- La$_6$CuAuAl$_6$Si$_4$ in #189, (0001) in-plane biaxial strain of +4.5%: r2SCAN strain along the (0001) plane normal -3.190 %
- La$_2$NP in #129: SevenNet-0 (machine-learned potential) mean atomic volume 23.8 Å³ per atom
- SrNb$_2$O$_5$ in #65: HSE06 E$_f$ -2.80 eV per atom
- Mg$_3$Y$_4$Sn in #166, -2.4% strain applied along the [11-20] axis: WC electronic DOS in a window of about ±0.2 eV centered on the Fermi energy 0.800 states/eV per atom
- C$_2$H$_6$Br$_5$SeTa in #36, (100) in-plane biaxial strain of -0.8%: r2SCAN+D3(BJ) a-axis lattice constant 8.497 Å, unit-cell parameter b 12.18 Å, c 11.36 Å, density ρ 3.896 g/cm³, mean nearest-neighbor separation 1.698 Å, shortest bond length from H to its first coordination sphere 1.085 Å
- CsTmO$_2$ in #166: PBEsol electronic DOS in a window of about ±0.2 eV centered on the Fermi energy 1.504 states/eV per atom, Fermi-surface average of v$_F$ 0.341 10⁵ m/s, spin polarisation of the electronic states near the Fermi level -100 %, G$_{Hill}$ 41.30 GPa, isotropic Young's modulus in the Voigt–Reuss–Hill (VRH) scheme 106.5 GPa, elastic stiffness coefficient c$_{11}$ 165.1 GPa
- CoPt$_7$Si$_2$ in #139: SOGGA magnetization M 0.28 μB per atom
- hafnon (hafnium silicate), +0.5% strain applied along the [001] axis: HSE06 theoretical smallest valence-to-conduction band gap at the same k-point 7.648 eV, strain energy per atom 0.309 meV atom⁻¹, uniaxial stress σ (positive in tension) 2.057 GPa
- Ba2Ru2O7 in Fd-3m: SevenNet-0 (machine-learned potential) mean atomic volume 14.4 Å³ per atom
- potassium uranate (K$_2$UO$_4$) in #139, (100) in-plane biaxial strain of +3%, no out-of-plane cell relaxation: DSH theoretical smallest valence-to-conduction band gap at the same k-point 6.321 eV
- ScAl2Ga6 in P6/mmm: MACE-MPA-0 (machine-learned potential) (remark: doubtful: it relaxed to a cell whose proportions differ from the given one's by over 8%) elastic stiffness coefficient c$_{44}$ 18.94 GPa, polycrystalline Poisson's ratio ν (Hill average) 0.436
- In$_6$Ga$_2$N in #225: revTPSS (remark: doubtful: it includes the strain energy of another functional's geometry) E$_f$ 0.23 eV per atom
- In$_6$GaBi in #123: PBEsol electronic DOS in a window of about ±0.2 eV centered on the Fermi energy 0.465 states/eV per atom
- Sr$_2$LaMn$_2$O$_7$ in #107, moments aligned ferromagnetically: SOGGA11 magnetization M 0.58 μB per atom
- Hf$_2$CoCu$_3$Al$_2$ in #156, -1.6% strain applied along the [11-20] axis: MACE-MPA-0 (machine-learned potential) strain energy per atom 2.164 meV atom⁻¹, uniaxial stress σ (positive in tension) -2.844 GPa
- Cs$_2$FeBrF$_6$ in #139, uniaxial [110] strain of +2.4%, laterally clamped: PBEsol magnetization M 0.50 μB per atom
- YBiC$_3$N$_6$ in #8: HSE06 theoretical smallest valence-to-conduction band gap at the same k-point 3.181 eV, median energy of optical transitions 6.420 eV
- carbon ditelluride (CTe$_2$) in #136, at p = 2 GPa: mBJ (remark: doubtful) m$_h$* (harmonic average over directions) 0.377 m0
- LuI3 in P63/m, +3.6% shear strain between [0001] and [11-20]: HSE06+D3 theoretical bandgap 3.34 eV; vs measured: unstrained LuI3 (R-3): band gap = 4.2 eV
- CuAgAl$_2$Te$_4$ in #40: r2SCAN mean atomic volume 29.3 Å³ per atom
- HfZrCoSi$_2$ in #119: LDA orbital part of the moment on the most strongly magnetic element 0.024 μB, polycrystalline Poisson's ratio ν (Hill average) 0.401, longitudinal wave speed c$_L$ in a polycrystal 5.009 km s⁻¹, transverse acoustic velocity v$_T$ in polycrystalline form 2.040 km s⁻¹, Debye characteristic temperature from elastic data 274.1 K
- Y$_2$TaNbO$_8$ in #30, at p = 12 GPa: r2SCAN (remark: doubtful) m$_h$* (harmonic average over directions) 3.712 m0
- VCu in #123: HSE06 (remark: doubtful: it includes the strain energy of another functional's geometry) E$_f$ 0.20 eV per atom
- BiInS$_3$ in #160, keeping the BiInSe$_3$ lattice: HSE06+D3 m$_e$* 0.27 m0